Calculated properties

We ran optB88-vdW//rev-vdW-DF2 on AlH2I on the mixed aluminum/rhodium-terminated RhAl (110) surface (remark: the same calculation in rev-vdW-DF2 missed its lab check on binding energies; a bond is so stretched that an adsorbate may be little more than its pieces; some starts fell apart, so it may be short-lived) and found that its Gibbs adsorption energy within the harmonic approximation at 200 °C and 10 Pa is -1.80 eV, its Gibbs adsorption energy within the harmonic approximation at 300 °C and 10 Pa is -1.55 eV and its Gibbs adsorption energy within the harmonic approximation at 400 °C and 10 Pa is -1.31 eV.
When the gas-phase reaction AlBr3(PH3) → AlBr3 + PH3 is calculated with r2SCAN-D4//PBE0-D3(BJ) (remark: this method missed its lab check), the BDE at 298 K is 78.2 kJ/mol.
We ran RPBE-D3//r2SCAN+rVV10 on hexafluorobutadiene adsorbed on β-Si3N4(0001) with 6.0 OH and 6.0 NH per nm² (molecular adsorbate, areal density 0.67 nm⁻²) (remark: not checked against measurements; the surface is metastable, as it has a lower form) and found that its adsorbate binding energy Eb (more negative = stronger binding) is -0.35 eV.
When L12 NbRu3 [Pm-3m] is calculated with HSE06 (remark: not checked against measurements; this method has a lower state, which isn't used), the Fermi surface area (both spin channels included) is 62.3 Å⁻², the ⟨vF⟩ is 7.52 ×10⁵ m/s and the N(EF) is 0.833 states/(eV atom).
When the surface reaction SiCH3* + H* → CH4* + Si* on the Si-terminated CoSi2(111) surface is calculated with optB88-vdW//rev-vdW-DF2 (remark: the same calculation in rev-vdW-DF2 missed its lab check), the activation barrier from reactants adsorbed at infinite separation is 2.41 eV.
We ran ωB97X-D3(BJ) on gaseous WSF⁻ (triplet, anion of: fluorosulfidotungsten) (remark: a ground state's spin is unsure) and found that its ZPE is 0.072 eV.
When the four-layer hexagonal inclusion on (111) in AlAs [F-43m] (two interfaces together, periodic repeat of 53 Å) is calculated with TASK on r2SCAN geometries (remark: not checked against measurements), the calculated bandgap of the fault-free crystal is 2.463 eV.
We ran HSE06 on a substitutional La impurity at the C site in 4H-SiC (substitution at the 2b Wyckoff site, 4-fold coordinated by silicon, mean distance 1.88 Å, chemical potentials set to those of the pure elements) (remark: a hybrid suits this metal reservoir poorly; not checked against measurements) and found that its defect formation energy at mid-gap is 11.74 eV, its most stable charge state with the Fermi level at midgap is 2 e, its formation energy at the VBM for charge state +3 is 7.64 eV, its formation energy at the VBM for charge state +2 is 8.60 eV, its formation energy at the VBM for charge state +1 is 10.31 eV and its formation energy at the VBM for charge state 0 is 12.27 eV.
When the Kr + Xe system (two neutral atoms in free space) (lowest-energy electronic solution found, vs. two non-interacting atoms) is calculated with scalar-relativistic Hartree-Fock (remark: the same calculation in r2SCAN missed its lab check on noble gases' repulsion below 80 eV), the interaction energy at a separation of 3.5 Å is 0.181 eV and the interaction energy at a separation of 3.75 Å is 0.083 eV.
We ran rev-vdW-DF2 on the reaction CH4* → CH3* + H* on Al/Ni-terminated NiAl(110) precovered with 5.3 CH3 per nm² (cell cross-section 0.94 nm^2) (remark: this method missed its lab check on clean surfaces' barriers) and found that its activation energy from the adsorbed reactant is 1.45 eV, its reverse Ea relative to isolated adsorbed products is 0.91 eV, its energy of the activated complex relative to the reactant in the gas phase is 1.29 eV and its TS energy shift, covered minus clean surface, gas-referenced is 0.04 eV.
We ran non-spin-polarized r2SCAN+rVV10//rev-vdW-DF2 on CH2OH* dissociation to CHOH* + H* at the (211) surface of rhodium (remark: the same calculation in rev-vdW-DF2 missed its lab check; these minima needn't be the lowest) and found that its forward barrier height from the neighboring reactant-side minimum to the saddle point is 0.067 eV and its reverse reaction barrier, Eb,rev, from the minimum reached by downhill relaxation from the TS to the product side is 0.687 eV.
When *AlH(CH3)2Cl + *Ir(CO)3 → *Al(CH3)2Cl + *IrH(CO)3 on the mixed Al/Ir-terminated IrAl(110) surface is calculated with rev-vdW-DF2 (remark: this method missed its lab check; a bond is so stretched that an adsorbate may be little more than its pieces), the activation barrier from reactants adsorbed at infinite separation is 1.05 eV.